Simulation summary

Within HSE06 on r2SCAN geometries, an O vacancy (charge +1; the missing O was bonded to 2 Ga and 1 Zn; nearest metals Ga at 1.6 Å, Ga at 1.9 Å, Zn at 2.1 Å, Zn at 3.8 Å and Ga at 3.8 Å) in amorphous multicomponent oxide with In, Ga and Zn cations in a mole ratio of 1:3:2 (remark: not checked against measurements; a learned potential made the glass; this form is never the stable one in HSE06) is found to have an rms width of the whole ESR spectrum from In, Ga and H hyperfine coupling of 51.4 mT, an overall ESR hyperfine broadening from In, Ga and H nuclei (standard deviation σ, single dominant nucleus excluded) of 24.7 mT and a normalized participation ratio of the spin density (~170-atom cell) of 0.042.
Within HSE06 on r2SCAN geometries, interstitial H (charge 0; as H on metal; nearest metals In at 2.0 Å, Ga at 2.1 Å, Ga at 2.7 Å, Ga at 2.7 Å and In at 2.8 Å) in a-InGaZnO4 obtained at a quenching rate of 3 K ps⁻¹ (remark: not checked against measurements; a learned potential made the glass; the structure isn't a minimum in HSE06; this form is never the stable one in HSE06) is found to have an rms width of the whole ESR spectrum from In, Ga and H hyperfine coupling of 30.2 mT, an overall ESR hyperfine broadening from In, Ga and H nuclei (standard deviation σ, single dominant nucleus excluded) of 20.9 mT and a normalized participation ratio of the spin density (~170-atom cell) of 0.028.
Within LAK on r2SCAN geometries, an O vacancy (charge +1; the missing O was bonded to 3 Ga; nearest metals Ga at 1.9 Å, Ga at 2.3 Å, Ga at 2.9 Å, Ga at 3.2 Å and Ga at 3.5 Å) in amorphous form of Ga2O3 (remark: not checked against measurements; a learned potential made the glass; this form is never the stable one in HSE06) is found to have an rms width of the whole ESR spectrum from In, Ga and H hyperfine coupling of 166.2 mT, an overall ESR hyperfine broadening from In, Ga and H nuclei (standard deviation σ, single dominant nucleus excluded) of 1.8 mT and a normalized participation ratio of the spin density (~180-atom cell) of 0.019.